First-principles data

t-elemental selenium | PBE+D3(BJ) | a-axis lattice constant 4.063 angstrom | length of lattice vector c 5.134 angstrom [experiment: a = 4.364, c = 4.959 Å (trigonal A8, 298 K)]